Simulation summary

When a P4mm BaTiO3(001) slab between two RuO2-terminated SrRuO3(001) electrodes held at the same potential (21 cation planes thick, ending in BaO, cubic perovskite SrRuO3 strained to fit the film, abrupt single-domain model, at the interface that the polarization points toward) is calculated with r²SCAN+rVV10 (remark: not checked against measurements), the number of contacts per unit area between film Ba and electrode Ru atoms is 25.4 per nm², the length of the shortest contact between barium in the film and ruthenium in the electrode is 3.41 Å, the ⟨d⟩ of Ba(film)–Ru(electrode) contacts is 3.41 Å, the number of contacts per unit area between film Ba and electrode Sr atoms is 6.4 per nm², the length of the shortest contact between barium in the film and strontium in the electrode is 3.93 Å and the ⟨d⟩ of Ba(film)–Sr(electrode) contacts is 3.93 Å.